First-principles data

- C₁₄H₁₈ (space group P2₁/c, #14): r²SCAN+rVV10 E_f 0.1 eV/atom
- Ca₂CeVO₆ (space group P2₁/c, #14): r²SCAN+U E_f -3.2 eV/atom
- Cs₃LaHo₂Se₆ (space group C2/m, #12): r²SCAN+rVV10 E_f -2.1 eV/atom
- NiPdAl₂ (space group P4/mmm, #123): r2SCAN meta-GGA E_f -0.7 eV/atom
- Ag₂SiF₆ (space group C2/m, #12): r2SCAN meta-GGA E_f -2.5 eV/atom
- double perovskite Sr₂ScReO₆: r2SCAN meta-GGA E_f -2.9 eV/atom
- NbAsO4 (space group P21): r2SCAN meta-GGA E_f -2.2 eV/atom
- Ca₂RhH₅ (space group I4mm, #107): r2SCAN meta-GGA E_f -0.7 eV/atom
- ZnIn₂Te₂S₂ (space group C2, #5): r²SCAN+rVV10 E_f -0.6 eV/atom
- K₂B₁₂F₁₂·4H₂O (space group P1̄, #2): r2SCAN meta-GGA E_f -1.7 eV/atom
- BaEuAg₂S₂F₂ (space group P4mm, #99): r2SCAN meta-GGA E_f -2.2 eV/atom
- ZrIr₂Zn (space group P4/mmm, #123): r2SCAN meta-GGA E_f -0.7 eV/atom